Computed values

Formula, Symmetry, Case, Method, Remark, Result
VSe, Cmcm, "Co substituting for V, 1 in 16", HSE06, doubtful, calculated widest gap near the Fermi level 1.851 eV
TaCrGe(10-10) slab, "P-62m, No. 189", 17.4 Å film, r²SCAN, -, net moment 0.67 μB/atom
MnIr2Ni6(001) slab, "P-1, No. 2", 21.6 Å film, MACE-MPA-0 (machine-learned potential), not the ground state, surface energy 2.56 J/m2
AuPS2, "Pm, No. 6", "two-dimensional structure, 3 layers", r²SCAN, doubtful, electron affinity 4.03 eV
Sr2MgIr4Sb3, "C222, No. 21", -, optB88-vdW, -, density of states within about 0.4 eV of the Fermi level 0.526 states/eV per atom
CoS2Cl2, C2/m, "N substituting for S (3-fold site), 1 in 12", vdW-DF2, -, net spin moment of the cell 0.915 μB; largest spin moment on one atom 0.228 μB
Pt5Zn2Al, Pbam, "(100) surface, 10.8 Å film", HSE06, -, work function 4.93 eV
LaBS₃, C2/m, "Zn-for-B substitution, 1 of 8 replaced", r²SCAN, -, substitution energy 0.95 eV
Pd3Ni3Ge2Si, "P31m, No. 157", "neutral Ge_Ni, 27-atom cell", r2SCAN+rVV10, -, density of states within about 0.4 eV of the Fermi level 0.286 states/eV per atom
BaSb2O4, "C2/m, No. 12", -, rev-vdW-DF2, -, volume 20.6 Å³/atom
MgCoGe(100) slab, "P4/nmm, No. 129", 17.3 Å film, HSE06, -, work function 4.24 eV
CsO3Cl(11-20) slab, "R3m, No. 160", 6.3 Å film, LDA, -, ionization energy 6.57 eV
hafnium dodecaboride(001) slab, "Fm-3m, No. 225", 11.0 Å film, HSE06, -, density of states within about 0.2 eV of the Fermi level 0.114 states/eV per atom
titanium monoselenide(11-20) slab, "P-6m2, No. 187", 8.4 Å film, PBEsol, -, density of states within about 0.2 eV of the Fermi level 0.789 states/eV per atom
Ca4YSe5(100) slab, "I4/m, No. 87", 9.2 Å film, PBEsol, -, work function 2.52 eV
Zr2Ir2CoNiAl2, "P-4m2, No. 115", "neutral v_Zr, 32-atom cell, from the pure elements", PET-OMat-S (machine-learned potential), -, defect formation energy 2.86 eV
Ir8Ni3, "C2/m, No. 12", -, r²SCAN, -, lattice constant a 8.449 Å; lattice constant b 3.738 Å; lattice constant c 9.622 Å; density 19.36 g/cm³; mean distance to the nearest neighbour 2.641 Å; β of the conventional cell 104.6 °
Zr2N2S(11-20) slab, "P-3m1, No. 164", 5.4 Å film, r²SCAN, -, electron affinity 3.05 eV
KAuBr3(100) slab, "C2/m, No. 12", 21.5 Å film, HSE06, -, calculated smallest direct gap 1.215 eV
Na2PdH6, Fm-3m, "(111) surface, 8.3 Å film", r2SCAN+rVV10, -, electron affinity 2.37 eV
Ca2Pd6Sb3(10-10) slab, "P-62m, No. 189", 13.2 Å film, v2-sregTM, -, work function 3.96 eV
Cd3Zn3S2Se4, Pm, "neutral H interstitial, 24-atom cell, from the pure elements", PBEsol, -, defect formation energy 1.93 eV
nickel monoboride(110) slab, "I4_1/amd, No. 141", 4.1 Å film, HSEsol, doubtful: it includes the strain energy of another functional's geometry, surface energy 1.95 J/m2
indium(I) selenide, "P6_3/mmc, No. 194", "Pb_In, 1 in 16", TM, doubtful: it includes the strain energy of another functional's geometry, substitution energy -0.01 eV
Rh5Co8Ni3, P3m1, "Fe substituting for Co (site 4 of 8), 12.5% Fe", LDA, -, density of states within about 0.4 eV of the Fermi level 1.334 states/eV per atom; spin polarisation near the Fermi level -18.01 %; net spin moment of the cell 16.66 μB; largest spin moment on one atom 2.351 μB
Zr2NbCN2(110) slab, "I4/mmm, No. 139", 9.0 Å film, LDA, -, density of states within about 0.2 eV of the Fermi level 0.382 states/eV per atom
Ca4NAsTe, Cmcm, "S substituting for As, 1 in 4", LDA, doubtful: it includes the strain energy of another functional's geometry, substitution energy -0.75 eV
WSTe, "Pmma, No. 51", "two-dimensional structure, 3 layers", HSE06+D3, -, electron affinity 3.67 eV
Ga2SSeTe, Cm, -, LDA, -, hole mass (harmonic mean over directions) 0.656 m_e
CrRu2Co, P4/mmm, "neutral Ru-on-Cr antisite, 32-atom cell", r2SCAN+rVV10, doubtful, density of states within about 0.4 eV of the Fermi level 0.955 states/eV per atom; spin polarisation near the Fermi level -22.98 %; net spin moment of the cell 1.939 μB; largest spin moment on one atom 2.646 μB
Nb2Pt9Au, "P4/mmm, No. 123", "Ta_Nb, 1 in 8", r²SCAN, -, lattice constant a 3.983 Å; lattice constant c 11.89 Å; mean distance from the doped site to its 12 nearest neighbours 2.787 Å; change in volume per atom -0.015 %
Zr7In, "Fm-3m, No. 225", -, HSE06, -, density of states within about 0.4 eV of the Fermi level 1.051 states/eV per atom